DFT results

| formula | space group | system | method | remark | result |
|---|---|---|---|---|---|
| YCuMnGe<sub>2</sub> | I-4m2, #119 | neutral Mn vacancy (VMn), 25-atom cell, from the pure elements | HSE06 | doubtful: it includes the strain energy of another functional's geometry | ΔE<sub>f</sub> 0.57 eV |
| Au<sub>5</sub>Ag<sub>5</sub>Sn<sub>2</sub> | C2/m, #12 | substitutional Cd impurity at the Au site (CdAu) (next to 7 Ag, 3 Au and 2 Sn), 1 in 15 | HSE06 | - | substitutional energy -0.06 eV |
| Pt<sub>2</sub>ZnAu | C2/c, #15 | - | SG4 | - | DOS near E<sub>F</sub> (about ±0.4 eV) 0.510 states/eV per atom; ΔH<sub>mix</sub> relative to PtZn (Pmmn) and PtAu (Pmmn) -21.90 meV/atom |
| Li2TeI6 | R-3 | - | PBEsol+D3(BJ) | - | m<sub>e</sub>* 1.07 m_0 |
| IrNi<sub>2</sub> | I4/mmm, #139 | (001) surface plane, 10.3 Å film | PET-OMAD-S (machine-learned potential) | - | surface energy σ 2.27 J m⁻² |
| Mg<sub>2</sub>TiAu<sub>3</sub> | P4/mmm, #123 | (101) surface plane, 12.1 Å film | LDA | - | DOS near E<sub>F</sub> (about ±0.2 eV) 0.662 states/eV per atom; spin polarization near the Fermi level 7.68 %; maximum local spin moment 0.915 Bohr magnetons |
| ScCoIn5 | P4/mmm | neutral Sc-on-Co antisite, 28-atom cell, from the pure elements | PBEsol | - | ΔE<sub>f</sub> 1.14 eV |
| Ta<sub>2</sub>CrC<sub>3</sub> | P-3m1, #164 | substitutional Nb impurity at the Cr site (NbCr), 1 in 8 | HSE06 | doubtful: the cell isn't fully relaxed | DOS near E<sub>F</sub> (about ±0.4 eV) 0.182 states/eV per atom; spin polarization near the Fermi level -16.73 %; cell spin magnetic moment 17.92 Bohr magnetons; maximum local spin moment 2.580 Bohr magnetons |
| rhombohedral Al<sub>4</sub>C<sub>3</sub> | - | substitutional W impurity at the Al site (WAl) (4-fold site), 1 in 28 | SevenNet-0 (machine-learned potential) | - | substitutional energy 0.74 eV |
| ordered MoSe<sub>1.5</sub>Te<sub>0.5</sub> | - | neutral Se-on-Te antisite defect (SeTe) in a sheet, 36-atom cell, from the pure elements | vdW-DF2 | doubtful: it includes the strain energy of another functional's geometry | ΔE<sub>f</sub> -1.01 eV |
| CaTl<sub>3</sub> | Pm-3m, #221 | (311) surface plane, 5.7 Å film | HSE06 | doubtful: it includes the strain energy of another functional's geometry | surface energy σ 0.43 J m⁻² |
| TaW4Mo | P21/m | neutral W-on-Ta antisite, 24-atom cell, from the pure elements | PBEsol | - | ΔE<sub>f</sub> 0.41 eV |
| BeLa<sub>3</sub>LuS<sub>7</sub> | P6<sub>3</sub>, #173 | substitutional P impurity at the S site (PS) (site 1 of 3), 1 in 14 | PBEsol | - | maximum local spin moment 0.254 Bohr magnetons |
| LaCuO<sub>3</sub> | R-3c, #167 | substitutional Cl impurity at the O site (ClO), 1 in 24 | r2SCAN | - | a-axis lattice constant 5.548 Å; c 13.31 Å; average bond length at the dopant site (2 nearest neighbors) 2.168 Å; change in average atomic volume 3.561 % |
| Hf<sub>3</sub>B<sub>2</sub>Bi | P6<sub>3</sub>/mmc, #194 | neutral interstitial Hf (Hf<sub>i</sub>), 36-atom cell, from the pure elements | PET-OMAD-S (machine-learned potential) | - | ΔE<sub>f</sub> 4.59 eV |
| CrP<sub>4</sub> | C2/c, #15 | - | AM05 | - | DOS near E<sub>F</sub> (about ±0.4 eV) 0.312 states/eV per atom |